Calculations on the potassium cobalt gallium oxide K₂CoGaO₄ [C2, No. 5] (element: Co) with PBEsol+U+V (U and V by linear response) yield a band gap by PBEsol+U+V of 3.02 eV.